Calculated properties

compound	space group	system	theory	remark	energy of substitution [eV]
CdSnPSb	I212121	V substituting for Sn, 1 in 8	r2SCAN+rVV10	doubtful: it includes the strain energy of another functional's geometry	0.5
VZn7	Fm-3m	Mo substituting for V, 1 in 4	r2SCAN meta-GGA	-	-0.1
K₂YScTe₄	P2/m, #10	Br dopant on a Te site (next to 3 K, 1 Sc and 2 Y), 1 in 16	PET-MAD-S 1.6 (machine-learned potential)	-	-0.6
In4As3Sb	P-4m2	S substituting for As (site 2 of 2), 1 in 12	PET-OMat-S (machine-learned potential)	-	-0.5
MgAu₅Ag₂	C2/m, #12	Zn dopant on a Mg site, 1 in 4	PET-OMAD-S (machine-learned potential)	-	1.1
Ti4Mo2Si5	C2/c	C substituting for Si (next to 4 Mo, 2 Si and 4 Ti), 1 in 20	PET-OMAD-S (machine-learned potential)	-	3.2
GaAlPSb	P4̄m2, #115	S dopant on a P site (next to 4 Al), 1 in 8	r2SCAN meta-GGA	-	0.3
TiVRhGa	F-43m	Ag substituting for Rh, 1 in 8	DFT (PBEsol)	-	2.7